When an isolated Ni adatom at the A-type step (square microfacet) of Au(111) is calculated with r2SCAN+rVV10, the d(Au)_min at the bottom of the step is 2.50 Å, the QTAIM charge at the foot of the step is 0.44 e and the Hirshfeld local magnetic moment magnitude at the bottom of the step is 1.05 μB.